First-principles data

Hf2Sb3Te (Cm, monoclinic)
functional: r²SCAN+rVV10
stiffness matrix element C44: 80.6 GPa
stiffness matrix element C55: 50.8 GPa
stiffness matrix element C66: 40.8 GPa
stiffness matrix element C15: 3.8 GPa
stiffness matrix element C25: 4.1 GPa
stiffness matrix element C35: -11.6 GPa

Mg2PdZn (P4/mmm, tetragonal)
functional: r2SCAN
stiffness matrix element C11: 100 GPa
stiffness matrix element C12: 65.4 GPa
stiffness matrix element C13: 67.5 GPa
stiffness matrix element C33: 90.2 GPa
stiffness matrix element C44: 63.9 GPa
stiffness matrix element C66: 66.4 GPa

Au2Pd2Ta (C2/m, monoclinic)
functional: r2SCAN
stiffness matrix element C44: 114 GPa
stiffness matrix element C55: 63.4 GPa
stiffness matrix element C66: 107 GPa
stiffness matrix element C15: 17.0 GPa
stiffness matrix element C25: -0.2 GPa
stiffness matrix element C35: -14.5 GPa

HoNiIn (P-62m)
functional: r2SCAN
stiffness matrix element C11: 130 GPa
stiffness matrix element C12: 78.1 GPa
stiffness matrix element C13: 86.4 GPa
stiffness matrix element C33: 108 GPa
stiffness matrix element C44: 56.7 GPa

Ba4Cd3S10Tb2 (Cmc21, orthorhombic)
functional: r²SCAN+rVV10
stiffness matrix element C11: 106 GPa
stiffness matrix element C12: 32.7 GPa
stiffness matrix element C13: 39.1 GPa
stiffness matrix element C22: 71.2 GPa
stiffness matrix element C23: 40.7 GPa
stiffness matrix element C33: 75.4 GPa

GaSiTe3 (C2/m)
functional: r²SCAN+rVV10
remark: elastically unstable
stiffness matrix element C46: -4.7 GPa

IrLa8Rh3 (Cm, monoclinic)
functional: r2SCAN
remark: elastically unstable
stiffness matrix element C44: 18.7 GPa
stiffness matrix element C55: 6.6 GPa
stiffness matrix element C66: -1.2 GPa
stiffness matrix element C15: 0.6 GPa
stiffness matrix element C25: -5.9 GPa
stiffness matrix element C35: -0.3 GPa

C2Cr5 (C2/c, monoclinic)
functional: r2SCAN
stiffness matrix element C11: 320 GPa
stiffness matrix element C12: 84.7 GPa
stiffness matrix element C13: 76.7 GPa
stiffness matrix element C22: 284 GPa
stiffness matrix element C23: 91.1 GPa
stiffness matrix element C33: 445 GPa

CrMnO6Sr2 (P4/mmm, tetragonal)
functional: r²SCAN+U
stiffness matrix element C11: 349 GPa
stiffness matrix element C12: 84.6 GPa
stiffness matrix element C13: 129 GPa
stiffness matrix element C33: 307 GPa
stiffness matrix element C44: 132 GPa
stiffness matrix element C66: 97.0 GPa

TlAlF4 (P4/mmm)
functional: r2SCAN
stiffness matrix element C11: 178 GPa
stiffness matrix element C12: 34.8 GPa
stiffness matrix element C13: 33.9 GPa
stiffness matrix element C33: 91.0 GPa
stiffness matrix element C44: 17.0 GPa
stiffness matrix element C66: 36.8 GPa

Ba2Ni3 (P-3m1, trigonal)
functional: r²SCAN+rVV10
stiffness matrix element C11: 101 GPa
stiffness matrix element C12: 35.9 GPa
stiffness matrix element C13: 6.3 GPa
stiffness matrix element C33: 39.8 GPa
stiffness matrix element C44: 0.0 GPa
stiffness matrix element C14: -0.2 GPa

Au3Mg2Ti (P4/mmm, tetragonal)
functional: r2SCAN
stiffness matrix element C11: 138 GPa
stiffness matrix element C12: 85.4 GPa
stiffness matrix element C13: 95.1 GPa
stiffness matrix element C33: 131 GPa
stiffness matrix element C44: 65.8 GPa
stiffness matrix element C66: 52.0 GPa

CuPZr2 (P21/m, monoclinic)
functional: r2SCAN
stiffness matrix element C46: 12.9 GPa

EuH4N12P6 (Fmm2, orthorhombic)
functional: r2SCAN
stiffness matrix element C11: 204 GPa
stiffness matrix element C12: 51.3 GPa
stiffness matrix element C13: 64.8 GPa
stiffness matrix element C22: 165 GPa
stiffness matrix element C23: 45.8 GPa
stiffness matrix element C33: 243 GPa

Ca3PtAl3Ge2 (P-62m)
functional: r2SCAN
stiffness matrix element C11: 131 GPa
stiffness matrix element C12: 36.4 GPa
stiffness matrix element C13: 49.8 GPa
stiffness matrix element C33: 156 GPa
stiffness matrix element C44: 73.3 GPa

SbPF6 (Pm)
functional: r²SCAN+rVV10
stiffness matrix element C11: 28.0 GPa
stiffness matrix element C12: 5.2 GPa
stiffness matrix element C13: 16.9 GPa
stiffness matrix element C22: 27.2 GPa
stiffness matrix element C23: 7.3 GPa
stiffness matrix element C33: 52.3 GPa

Hf2CoCu (P21/m)
functional: r2SCAN
stiffness matrix element C11: 225 GPa
stiffness matrix element C12: 120 GPa
stiffness matrix element C13: 117 GPa
stiffness matrix element C22: 217 GPa
stiffness matrix element C23: 136 GPa
stiffness matrix element C33: 177 GPa

MgNb2Ni9 (P4/mmm)
functional: r2SCAN
stiffness matrix element C11: 292 GPa
stiffness matrix element C12: 153 GPa
stiffness matrix element C13: 150 GPa
stiffness matrix element C33: 280 GPa
stiffness matrix element C44: 122 GPa
stiffness matrix element C66: 123 GPa

C14H16O3 (P21/m)
functional: r²SCAN+rVV10
remark: elastically unstable
stiffness matrix element C11: 26.9 GPa
stiffness matrix element C12: 3.8 GPa
stiffness matrix element C13: 6.8 GPa
stiffness matrix element C22: 22.4 GPa
stiffness matrix element C23: 2.7 GPa
stiffness matrix element C33: 52.0 GPa

polar LiO3Os
functional: r2SCAN
stiffness matrix element C11: 295 GPa
stiffness matrix element C12: 68.3 GPa
stiffness matrix element C13: 138 GPa
stiffness matrix element C33: 276 GPa
stiffness matrix element C44: 133 GPa
stiffness matrix element C14: -48.1 GPa

Fe2S3Se (Pm, monoclinic)
functional: r2SCAN
stiffness matrix element C44: 97.1 GPa
stiffness matrix element C55: 134 GPa
stiffness matrix element C66: 136 GPa
stiffness matrix element C15: 4.9 GPa
stiffness matrix element C25: -0.9 GPa
stiffness matrix element C35: -6.2 GPa

Cu2Mg3Ni (Cmmm, orthorhombic)
functional: r2SCAN
stiffness matrix element C44: 70.4 GPa
stiffness matrix element C55: 70.6 GPa
stiffness matrix element C66: 11.9 GPa

AgAl2Ga5 (P1, triclinic)
functional: r2SCAN
stiffness matrix element C44: 24.1 GPa
stiffness matrix element C55: 25.6 GPa
stiffness matrix element C66: 18.4 GPa
stiffness matrix element C14: -4.8 GPa
stiffness matrix element C15: 0.8 GPa
stiffness matrix element C16: 7.1 GPa

GaRu5Ti4 (P4/mmm, tetragonal)
functional: r2SCAN
stiffness matrix element C11: 434 GPa
stiffness matrix element C12: 126 GPa
stiffness matrix element C13: 130 GPa
stiffness matrix element C33: 431 GPa
stiffness matrix element C44: 91.1 GPa
stiffness matrix element C66: 105 GPa